Computed values

compound & symmetry & method & result & expt. \\
\hline
Ba$_{2}$TiO$_{4}$ & P2$_{1}$/c, no. 14 & r²SCAN+rVV10 & D$_{calc}$ 5.25 g/cm³; formation energy ΔE$_{cp}$ relative to the most competing phases 9 meV atom⁻¹; cohesive energy of the solid 6.31 eV/atom & density 5.3 g/cm³ (pycnometric) \\
TlDy$_{3}$Te$_{2}$ & C2/m, no. 12 & DFT (r2SCAN) & D$_{calc}$ 8.87 g/cm³; formation energy ΔE$_{cp}$ relative to the most competing phases 11 meV atom⁻¹; electronic density of states at the Fermi level N(E$_{F}$) 0.23 per eV per atom & - \\
Y$_{2}$AlGe$_{2}$Si & Pnma, no. 62 & DFT (r2SCAN) & D$_{calc}$ 5.02 g/cm³; formation energy ΔE$_{cp}$ relative to the most competing phases 41 meV atom⁻¹; cohesive energy of the solid 4.71 eV/atom; electronic density of states at the Fermi level N(E$_{F}$) 0.37 per eV per atom & - \\
Zr2Ni2In & P4/mbm & DFT (r2SCAN) & D$_{calc}$ 8.04 g/cm³; formation energy ΔE$_{cp}$ relative to the most competing phases -65 meV atom⁻¹; cohesive energy of the solid 5.15 eV/atom; electronic density of states at the Fermi level N(E$_{F}$) 0.56 per eV per atom & - \\